orthorhombic Fe2Ba2SiO7 (Cmm2), element: O by r2SCAN, with a core hole → average O 1s binding energy (core-hole method) 528.98 eV, largest O 1s core-level shift between any two sites 3.13 eV